## RhZnCsF6 (Imma)
DFT-r2SCAN results
modulus of the zinc nuclear quadrupole coupling e²Qq/h: 11.2 MHz
Zn NQR frequency ν_NQR (highest line): 3.36 MHz
principal EFG component V_zz at the Rh site: 6.20 ×10²¹ V/m²
asymmetry parameter η of the Rh EFG tensor: 0.03

## ZnZr2Sb3 (P-4m2)
DFT-r2SCAN results
second-order elastic constant C11: 162 GPa
second-order elastic constant C12: 61.2 GPa
second-order elastic constant C13: 58.1 GPa
second-order elastic constant C33: 166 GPa
second-order elastic constant C44: 41.9 GPa
second-order elastic constant C66: 90.5 GPa

## NaHSeO4 (P2_1/c)
DFT-r2SCAN results
hole band mass in a direction inclined at 2° to [001]: 6.0 m_0
b-axis hole mass m_h,b: 21 m_0

## PtNbSi (P-62m)
DFT-r2SCAN results
ρλ product along the least favorable axis: 22.6 ×10⁻¹⁶ Ω m²

## AgMgCa (Pnma)
DFT-r2SCAN results
principal EFG component V_zz at the Ca site: 1.12 ×10²¹ V/m²
asymmetry parameter η of the Ca EFG tensor: 0.33
modulus of the calcium nuclear quadrupole coupling e²Qq/h: 1.11 MHz
Ca NQR frequency ν_NQR (highest line): 0.234 MHz
principal EFG component V_zz at the Mg site: -0.48 ×10²¹ V/m²
asymmetry parameter η of the Mg EFG tensor: 0.05

## K4Ge9O20 (I4_1/a)
r2SCAN with spin–orbit coupling results
spin-orbit-induced spin splitting in the valence band: 0.00 meV
linear spin-splitting coefficient for holes: 0.00 eV Å
conduction-band spin splitting Δ_c: 0.00 meV
conduction-band spin-splitting coefficient α: 0.00 eV Å

## Al2AuRhTi2 (P-6m2)
DFT-r2SCAN results
remark: metallic, and in good metals electrons carry most of the heat
B/G ratio: 2.71
longitudinal wave velocity: 5.29 km/s
shear-wave speed c_s: 2.63 km/s
Debye velocity: 2.95 km/s
Debye temperature T_D: 352 K
glass limit of κ_lat: 0.94 W m-1 K-1

## V6O7F5 (P1)
r2SCAN+U results
Curie point temperature: 181 K
mean-field transition temperature T_MF: 282 K
Curie–Weiss temperature: 249 K
bandwidth of spin-wave excitations: 201 meV
magnon stiffness: 111 meV Å²
exchange stiffness parameter: 2.5 pJ/m